Simulation summary

r2SCAN meta-GGA run on Y-124 (Y-124), (021) surface plane finished: surface energy per unit area = 0.93 J m⁻²
r2SCAN meta-GGA run on triclinic Li11RhMo6O24 (P1), (1-10) surface plane finished: surface energy per unit area = 0.46 J m⁻²
r2SCAN+rVV10 run on In4AsP3 (Pmn21), (110) surface finished: surface energy per unit area = 0.73 J m⁻²
r2SCAN meta-GGA run on cubic ZrIr2Zn (Fm-3m), (110) surface plane finished: surface energy per unit area = 2.14 J m⁻²
r2SCAN meta-GGA run on triclinic Bi23IrO36 (P1), (21-2) surface plane finished: surface energy per unit area = 0.37 J m⁻²
r2SCAN+rVV10 run on tetragonal Tl4TiO4 (I-4), (211) surface plane finished: surface energy per unit area = 0.44 J m⁻²
r2SCAN meta-GGA run on YSnGe (Cmcm), (021) surface finished: surface energy per unit area = 0.90 J m⁻²
r2SCAN meta-GGA run on cubic CaPb3 (Pm-3m), (221) surface plane finished: surface energy per unit area = 0.51 J m⁻²
r2SCAN+rVV10 run on trigonal CuMo3Te6 (P3m1), (0001) surface plane finished: surface energy per unit area = 0.19 J m⁻²
r2SCAN meta-GGA run on Mo2GaB2 (P4/mbm), (201) surface finished: surface energy per unit area = 2.04 J m⁻²
r2SCAN meta-GGA run on orthorhombic Pd3Pb3Bi4 (Cmcm), (110) surface plane finished: surface energy per unit area = 0.50 J m⁻²
r2SCAN meta-GGA run on monoclinic AcTaO4 (P21/c), (10-2) surface plane finished: surface energy per unit area = 0.98 J m⁻²
r2SCAN meta-GGA run on hexagonal Ba2Th3CSb3 (P63/mcm), (0001) surface plane finished: surface energy per unit area = 0.57 J m⁻²
r2SCAN+rVV10 run on monoclinic HfTi2O6 (C2/m), (001) surface plane finished: surface energy per unit area = 1.24 J m⁻²
r2SCAN meta-GGA run on rhombohedral Li2CaHf2N4 (R-3m), (0001) surface plane finished: surface energy per unit area = 0.53 J m⁻²
r2SCAN meta-GGA run on tetragonal NaHg2GaSe4 (I-4), (100) surface plane finished: surface energy per unit area = 0.29 J m⁻²
r2SCAN meta-GGA run on BaPtSb (P63/mmc), (0001) surface finished: surface energy per unit area = 0.84 J m⁻²
r2SCAN+rVV10 run on SiTeS (P21/c), (100) surface finished: surface energy per unit area = 0.13 J m⁻²
r2SCAN meta-GGA run on triclinic Ag16PdTa15O47F (P1), (121) surface plane (remark: may be polar) finished: surface energy per unit area = 1.13 J m⁻²
r2SCAN+rVV10 run on monoclinic Ni12In6TaTe12 (P21/m), (12-1) surface plane, no spin finished: surface energy per unit area = 0.81 J m⁻²
r2SCAN meta-GGA run on orthorhombic LiBaAlAs2 (Fddd), (102) surface plane (remark: perhaps lowered by a distortion) finished: surface energy per unit area = 0.58 J m⁻²
r2SCAN meta-GGA run on tetragonal manganese disilicide (MnSi2) (P4/mmm), (102) surface plane finished: surface energy per unit area = 1.80 J m⁻²
r2SCAN meta-GGA run on tetragonal YAg8Al4 (I4/mmm), (111) surface plane finished: surface energy per unit area = 1.16 J m⁻²
DFT (PBEsol) run on tetragonal Cd2ZnBeTe4 (I-4), (001) surface plane finished: surface energy per unit area = 0.43 J m⁻²
r2SCAN+rVV10 run on ternary skutterudite Rh2Ge3Se3, (10-11) surface plane finished: surface energy per unit area = 1.09 J m⁻²
r2SCAN meta-GGA run on trigonal Cu2Al3 (P-3m1), (10-10) surface plane finished: surface energy per unit area = 1.20 J m⁻²
r2SCAN+rVV10 run on tetragonal HgZnSi2As4 (I-4), (110) surface plane finished: surface energy per unit area = 0.77 J m⁻²
r2SCAN meta-GGA run on tetragonal Be2SnSiP4 (I-4), (100) surface plane finished: surface energy per unit area = 1.13 J m⁻²
r2SCAN+rVV10 run on monoclinic In2(CN2)3 (C2/m), (010) surface plane finished: surface energy per unit area = 0.70 J m⁻²
r2SCAN+rVV10 run on Hg2Ta2O7 pyrochlore, (110) surface plane (remark: may be polar) finished: surface energy per unit area = 1.46 J m⁻²
r2SCAN meta-GGA run on monoclinic Na3Li4SrAg2Mg2Te8 (C2), (001) surface plane finished: surface energy per unit area = 0.36 J m⁻²
r2SCAN meta-GGA run on orthorhombic Hf2N2Te (Immm), (001) surface plane finished: surface energy per unit area = 0.57 J m⁻²